## Zn2Ni3La2 [C2/m]
r2SCAN meta-GGA results
lanthanum 5d occupation number per atom: 2.6
centroid of the occupied La 5d PDOS (EF = 0): -2.30 eV
lanthanum 4f occupation number per atom: 0.2
centroid of the occupied La 4f PDOS (EF = 0): -1.61 eV
nickel 3d occupation number per atom: 8.9
centroid of the occupied Ni 3d PDOS (EF = 0): -1.76 eV

## aphthitalite (K3NaS2O8)
r2SCAN meta-GGA results
potassium 3p occupation number per atom: 6.0
K 3p-band center vs. VBM (occupied states): -11.11 eV
sulfur 3p occupation number per atom: 1.2
S 3p-band center vs. VBM (occupied states): -5.75 eV
oxygen 2p occupation number per atom: 5.0
O 2p-band center vs. VBM (occupied states): -2.46 eV

## C6H16AuBF4N4 [C2/c]
r²SCAN+rVV10 results
boron 2p occupation number per atom: 0.8
B 2p-band center vs. VBM (occupied states): -7.90 eV
carbon 2p occupation number per atom: 2.9
C 2p-band center vs. VBM (occupied states): -5.89 eV
fluorine 2p occupation number per atom: 5.6
F 2p-band center vs. VBM (occupied states): -5.65 eV

## Tl2Zn(H2P2O7)2·2H2O [P-1]
r2SCAN meta-GGA results
hydrogen 1s occupation number per atom: 0.4
H 1s-band center vs. VBM (occupied states): -7.04 eV
phosphorus 3p occupation number per atom: 1.1
P 3p-band center vs. VBM (occupied states): -5.37 eV
oxygen 2p occupation number per atom: 5.0
O 2p-band center vs. VBM (occupied states): -3.05 eV

## SrAl2Sb2O7 [R32]
r2SCAN meta-GGA results
aluminum 3p occupation number per atom: 0.7
Al 3p-band center vs. VBM (occupied states): -3.51 eV
antimony 5s occupation number per atom: 1.4
Sb 5s-band center vs. VBM (occupied states): -5.75 eV
antimony 5p occupation number per atom: 1.6
Sb 5p-band center vs. VBM (occupied states): -3.14 eV

## C12H16Cl4N2O6Pd [P-1]
r²SCAN+rVV10 results
nitrogen 2p occupation number per atom: 2.9
N 2p-band center vs. VBM (occupied states): -6.77 eV
hydrogen 1s occupation number per atom: 0.5
H 1s-band center vs. VBM (occupied states): -6.97 eV
palladium 4d occupation number per atom: 8.8
Pd 4d-band center vs. VBM (occupied states): -1.39 eV

## FeCs4Se4 [P4_2/nmc]
r²SCAN+rVV10 results
cesium 5p occupation number per atom: 6.0
Cs 5p-band center vs. VBM (occupied states): -8.42 eV
iron 3d occupation number per atom: 6.4
Fe 3d-band center vs. VBM (occupied states): -3.60 eV
selenium 4p occupation number per atom: 5.0
Se 4p-band center vs. VBM (occupied states): -1.42 eV

## MoMnIr6 [P4/mmm]
r2SCAN meta-GGA results
molybdenum 4d occupation number per atom: 5.1
centroid of the occupied Mo 4d PDOS (EF = 0): -3.65 eV
manganese 3d occupation number per atom: 5.5
centroid of the occupied Mn 3d PDOS (EF = 0): -2.94 eV
iridium 5d occupation number per atom: 7.9
centroid of the occupied Ir 5d PDOS (EF = 0): -3.58 eV

## BaGe2O5 [Cmce]
r2SCAN meta-GGA results
oxygen 2p occupation number per atom: 5.1
O 2p-band center vs. VBM (occupied states): -2.58 eV

## SnRu3Nb2 [Cmmm]
r2SCAN meta-GGA results
tin 5p occupation number per atom: 2.7
centroid of the occupied Sn 5p PDOS (EF = 0): -4.62 eV

## ZnCuSr [P-6m2]
r2SCAN meta-GGA results
copper 3d occupation number per atom: 9.9
centroid of the occupied Cu 3d PDOS (EF = 0): -2.99 eV
zinc 3d occupation number per atom: 10
centroid of the occupied Zn 3d PDOS (EF = 0): -7.45 eV

## Zn3Ba2 [Cmce]
r2SCAN meta-GGA results
barium 5p occupation number per atom: 6.0
centroid of the occupied Ba 5p PDOS (EF = 0): -14.20 eV
zinc 3d occupation number per atom: 10
centroid of the occupied Zn 3d PDOS (EF = 0): -7.26 eV

## GaFe7 [I4/mmm]
r2SCAN meta-GGA results
iron 3d occupation number per atom: 6.8
centroid of the occupied Fe 3d PDOS (EF = 0): -2.41 eV
gallium 4s occupation number per atom: 1.3
centroid of the occupied Ga 4s PDOS (EF = 0): -7.62 eV
gallium 4p occupation number per atom: 2.9
centroid of the occupied Ga 4p PDOS (EF = 0): -3.83 eV

## In2K3RbCl6 [C2/m]
r²SCAN+rVV10 results
rubidium 4p occupation number per atom: 6.0
Rb 4p-band center vs. VBM (occupied states): -9.68 eV
potassium 3p occupation number per atom: 6.0
K 3p-band center vs. VBM (occupied states): -12.36 eV
indium 5s occupation number per atom: 1.9
In 5s-band center vs. VBM (occupied states): -1.91 eV

## Ga2Co3Ti2 [R-3m]
r2SCAN meta-GGA results
gallium 4p occupation number per atom: 2.4
centroid of the occupied Ga 4p PDOS (EF = 0): -3.61 eV

## BeRbAsO4 [Pna2_1]
r2SCAN meta-GGA results
oxygen 2p occupation number per atom: 5.0
O 2p-band center vs. VBM (occupied states): -2.18 eV

## RhAg6F12 [R-3]
r2SCAN meta-GGA results
silver 4d occupation number per atom: 9.6
centroid of the occupied Ag 4d PDOS (EF = 0): -1.86 eV
rhodium 4d occupation number per atom: 6.9
centroid of the occupied Rh 4d PDOS (EF = 0): -2.61 eV
fluorine 2p occupation number per atom: 5.6
centroid of the occupied F 2p PDOS (EF = 0): -4.36 eV

## CuHf2Ge [P2_1/m]
r2SCAN meta-GGA results
germanium 4p occupation number per atom: 3.3
centroid of the occupied Ge 4p PDOS (EF = 0): -3.17 eV

## Ba6Sb2AsTe [P21/c]
r²SCAN+rVV10 results
barium 5p occupation number per atom: 6.0
centroid of the occupied Ba 5p PDOS (EF = 0): -14.52 eV
antimony 5s occupation number per atom: 1.8
centroid of the occupied Sb 5s PDOS (EF = 0): -8.73 eV
antimony 5p occupation number per atom: 4.9
centroid of the occupied Sb 5p PDOS (EF = 0): -1.89 eV

## NiCaSi [P2_13]
r2SCAN meta-GGA results
nickel 3d occupation number per atom: 9.0
centroid of the occupied Ni 3d PDOS (EF = 0): -2.22 eV
silicon 3p occupation number per atom: 3.5
centroid of the occupied Si 3p PDOS (EF = 0): -2.85 eV

## Sn2PdIrSc2Li2 [P-4m2]
r2SCAN meta-GGA results
tin 5s occupation number per atom: 1.4
centroid of the occupied Sn 5s PDOS (EF = 0): -7.97 eV
tin 5p occupation number per atom: 3.4
centroid of the occupied Sn 5p PDOS (EF = 0): -2.82 eV

## Mn7V6 [R-3m]
r2SCAN meta-GGA results
vanadium 3d occupation number per atom: 3.9
centroid of the occupied V 3d PDOS (EF = 0): -1.90 eV
manganese 3d occupation number per atom: 5.9
centroid of the occupied Mn 3d PDOS (EF = 0): -2.43 eV

## Cu2K2RbCl6 [C2/m]
r²SCAN+U+rVV10 results
chlorine 3p occupation number per atom: 5.7
centroid of the occupied Cl 3p PDOS (EF = 0): -2.67 eV

## BaTe3 [Pmma]
r²SCAN+rVV10 results
barium 5p occupation number per atom: 6.0
centroid of the occupied Ba 5p PDOS (EF = 0): -13.72 eV
tellurium 5s occupation number per atom: 1.9
centroid of the occupied Te 5s PDOS (EF = 0): -11.03 eV
tellurium 5p occupation number per atom: 4.5
centroid of the occupied Te 5p PDOS (EF = 0): -2.57 eV

## RuI2Br [Amm2]
r²SCAN+rVV10 results
ruthenium 4d occupation number per atom: 7.0
centroid of the occupied Ru 4d PDOS (EF = 0): -2.38 eV
iodine 5p occupation number per atom: 5.0
centroid of the occupied I 5p PDOS (EF = 0): -2.73 eV
bromine 4p occupation number per atom: 5.2
centroid of the occupied Br 4p PDOS (EF = 0): -3.48 eV

## HoN3O9 [P2_1/c]
r²SCAN+rVV10 results
holmium 5d occupation number per atom: 1.2
Ho 5d-band center vs. VBM (occupied states): -4.28 eV
nitrogen 2p occupation number per atom: 1.8
N 2p-band center vs. VBM (occupied states): -7.57 eV
oxygen 2p occupation number per atom: 4.4
O 2p-band center vs. VBM (occupied states): -3.02 eV

## AuPdF4 [C2/c]
r2SCAN meta-GGA results
palladium 4d occupation number per atom: 8.0
centroid of the occupied Pd 4d PDOS (EF = 0): -3.17 eV
gold 5d occupation number per atom: 9.4
centroid of the occupied Au 5d PDOS (EF = 0): -2.93 eV
fluorine 2p occupation number per atom: 5.6
centroid of the occupied F 2p PDOS (EF = 0): -4.74 eV

## NiCoYP2 [I-4m2]
r2SCAN meta-GGA results
phosphorus 3p occupation number per atom: 3.7
centroid of the occupied P 3p PDOS (EF = 0): -5.50 eV

## Ru2LaP2 [I4/mmm]
r2SCAN meta-GGA results
lanthanum 5d occupation number per atom: 2.1
centroid of the occupied La 5d PDOS (EF = 0): -2.96 eV
lanthanum 4f occupation number per atom: 0.2
centroid of the occupied La 4f PDOS (EF = 0): -1.91 eV
ruthenium 4d occupation number per atom: 7.4
centroid of the occupied Ru 4d PDOS (EF = 0): -3.17 eV

## Sn2Au3Ag3 [C2/m]
r2SCAN meta-GGA results
silver 4d occupation number per atom: 9.8
centroid of the occupied Ag 4d PDOS (EF = 0): -4.95 eV
gold 5d occupation number per atom: 9.7
centroid of the occupied Au 5d PDOS (EF = 0): -4.64 eV
tin 5s occupation number per atom: 1.7
centroid of the occupied Sn 5s PDOS (EF = 0): -7.15 eV

## Zn2Rb2AsP [P-6m2]
r²SCAN+rVV10 results
rubidium 4p occupation number per atom: 6.0
Rb 4p-band center vs. VBM (occupied states): -12.09 eV
zinc 3d occupation number per atom: 10
Zn 3d-band center vs. VBM (occupied states): -7.21 eV
arsenic 4s occupation number per atom: 1.8
As 4s-band center vs. VBM (occupied states): -10.49 eV

## Al2AgIr2NiTi2 [P-4m2]
r2SCAN meta-GGA results
titanium 3d occupation number per atom: 2.9
centroid of the occupied Ti 3d PDOS (EF = 0): -2.70 eV
nickel 3d occupation number per atom: 8.8
centroid of the occupied Ni 3d PDOS (EF = 0): -2.77 eV
iridium 5d occupation number per atom: 8.1
centroid of the occupied Ir 5d PDOS (EF = 0): -3.52 eV